DFT results

| Formula | Symmetry | Case | Method | Remark | Result | measured |
|---|---|---|---|---|---|---|
| Ge2BiSb3Te8 | - | sheet, +1.5% biaxial strain in its plane | r2SCAN meta-GGA | doubtful | electron affinity 4.39 eV | - |
| HfVO<sub>4</sub> | No. 4 | collinear AFM, moments changing sign from one (010) plane to the next | DFT-LDA | - | magnetic moment 0.05 μB per atom | - |
| GaSb | - | - | r2SCAN meta-GGA | - | theoretical bandgap energy 0.53 eV | band gap 0.68 eV (sphalerite, 298 K) |
| ilmenite-type MnNiO<sub>3</sub> | No. 148 | uniaxially strained by +1.5% along [1-100] | PET-OMat-S (machine-learned potential) | not the ground state | volume 10.0 Å³ per atom | - |